DFT results

At the PBEsol level, Co1 O4 V1 (No. 13) shows a cell volume per atom of 8.9 Å³/atom. According to r²SCAN, Co1 Ga1 O6 Sr1 (No. 163) has an a of 5.018 Å, a unit-cell parameter c of 10.72 Å, a ρ<sub>calc</sub> of 4.436 g cm⁻³ and a ⟨d<sub>NN</sub>⟩ of 1.910 Å. At the PET-OMat-S (machine-learned potential) level, Ba2 Cu2 Se1 Te2 (No. 12) shows a lowest zone-centre optic mode frequency (negative when imaginary) of 30.15 cm-1. According to vdW-DF-C09, Ge6H22N2O6P2 (P21/c) (remark: doubtful: it includes the strain energy of another functional's geometry) has a formation enthalpy of -0.52 eV atom⁻¹. At the HSE06 level, Cl6 Ge1 Mn2 (No. 12) shows a total magnetic moment per atom of 1.11 μB per atom. At the MACE-MPA-0 (machine-learned potential) level, Cd1 Mg2 Se4 Sn1 (No. 25) shows a cell volume per atom of 23.5 Å³/atom. At the TASK level, ordered Sn<sub>0.8</sub>Ge<sub>0.2</sub>S<sub>0.8</sub>Se<sub>1.2</sub> (No. 156) shows a theoretical minimum direct energy gap of 1.025 eV. According to PBEsol+SOC, L12 TiCo3 (Pm-3m) (+0.75% uniaxial strain along [111]) has a total magnetic moment per atom of 0.62 μB per atom. At the HSE12s level, Ag1 As1 Sb1 (No. 198) (P = 1 GPa) shows a theoretical band gap of 0.00 eV. According to HSE06, As1 Ga1 H1 Na1 (No. 186) has a cell volume per atom of 18.6 Å³/atom. According to PBEsol, Co1 S6 Ti3 (No. 148) has a formation enthalpy of -1.31 eV atom⁻¹. According to PBEsol, Mn1 Ru1 Sc10 (No. 2) has a cell volume per atom of 21.1 Å³/atom. According to PBEsol, Zn3TlFeO6 (R3m) has a cell volume per atom of 12.0 Å³/atom. According to LDA, C1 Ge1 Si6 Sn4 (No. 1) ((010) plane strained biaxially by -1%) has a density of states within about 0.4 eV of the Fermi energy of 0.083 states/eV per atom, an energy relative to the unstrained structure of 2.405 meV per atom and an avg. in-plane stress (+ = tension) of -1.814 GPa. At the r²SCAN+rVV10 level, Re2 Ta1 Te8 W1 (No. 44) shows a formation enthalpy of -0.05 eV atom⁻¹. At the r²SCAN level, As1 Hg1 Sb1 (No. 156) shows a cell volume per atom of 27.1 Å³/atom. At the PBEsol+SOC level, F6 Sr1 V1 (No. 166) shows a maximum spin magnetic moment on a single atom of 0.949 Bohr magnetons and a highest atom-resolved orbital moment m<sub>L</sub> in absolute value of 0.078 Bohr magnetons. According to r²SCAN, Na4 O5 U1 (No. 87) has a lowest zone-centre optic mode frequency (negative when imaginary) of 118.5 cm-1, a direction-averaged optical dielectric constant of 3.317, a n<sub>∞</sub> (orientational average) of 1.821 and a Δn (n<sub>e</sub> − n<sub>o</sub>) of 0.089. According to LDA, Ta2Zn (Fmmm) has a density of states within about 0.2 eV of the Fermi energy of 0.818 states/eV per atom and a mean Fermi speed of 4.441 10⁵ m/s. According to HSE06, Bi1 In2 La1 O6 (No. 31) ((010) biaxial strain, ε<sub>∥</sub> = +1%, ε<sub>⊥</sub> = 0) has a theoretical minimum direct energy gap of 3.986 eV and a median optical transition energy of 7.751 eV. At the PBEsol level, Li2V2Se3S (P3m1) shows a lowest zone-centre optic mode frequency (negative when imaginary) of 54.00 cm-1. According to SG4, Mg3Nb6O11 (P-3m1) has a theoretical minimum direct energy gap of 0.727 eV. According to HSE06+D3, B2 C8 Hg1 N8 (No. 164) (P = 0.5 GPa) has a theoretical band gap of 6.40 eV. At the MS-B86bl level, Mg3 Mo1 N4 (No. 31) ((010) biaxial strain, ε<sub>∥</sub> = +1.5%, ε<sub>⊥</sub> = 0) (remark: doubtful) shows an effective mass of electrons of 2.52 m_0. At the r²SCAN+rVV10 level, Cr1 Ta2 Te6 (No. 12) shows a total magnetic moment per atom of 0.38 μB per atom. At the PBEsol level, Mn1 Pd9 V2 (No. 123) shows a lowest zone-centre optic mode frequency (negative when imaginary) of 82.54 cm-1. At the PBEsol level, F2 O1 Sn2 (No. 137) shows an a of 7.815 Å, a unit-cell parameter c of 5.517 Å, a ρ<sub>calc</sub> of 5.745 g cm⁻³ and a ⟨d<sub>NN</sub>⟩ of 2.253 Å. Experimentally, F2 O1 Sn2 (C2/m) has a density of 5.11 g/cm³ (single crystal, measured density). At the SevenNet-0 (machine-learned potential) level, Ca1 Ge1 Pd1 Si2 (No. 107) shows a K<sub>0</sub> of 74 GPa. According to HSE06, Al2 B6 Mg1 (No. 191) (remark: without LO-TO splitting) has a highest Γ-point phonon frequency of 1006 cm-1. According to SevenNet-0 (machine-learned potential), Ce2 O1 Sn1 (No. 129) has a formation enthalpy of -1.80 eV atom⁻¹. According to HSE06, Ag1 K5 O2 Se1 (No. 123) has a c<sub>13</sub> of 16.07 GPa, a c<sub>33</sub> of 57.69 GPa, a c<sub>44</sub> of 7.80 GPa, an isotropic Poisson ratio (VRH) of 0.302, a polycrystalline longitudinal sound velocity of 3.907 km/s and an isotropic aggregate V<sub>S</sub> of 2.082 km/s. At the r²SCAN+D3(BJ) level, C10H8N2S (P-1) (at 1.5 GPa) shows a theoretical band gap of 3.08 eV.